r2SCAN meta-GGA run on an O vacancy with 2 N in place of 2 O beside it near the interface of amorphous SiO2 on amorphous InGaZnO4 (model 2), 3.2 Å into the amorphous InGaZnO4 from interface 1 (remark: one site in one model; one charge is only metastable; the glass itself may hold the carrier; involves a charge at which two N have bonded as N2 or its anion; the defect moves or rebonds away from this site; a nearby site is lower; a lower state of another sort isn't counted; includes a wider rearrangement of the stack; an unsure charge correction; the same calculation in HSE06 missed its lab check) finished: transition level above valence band of amorphous InGaZnO4 (+6/0) = 1.68 eV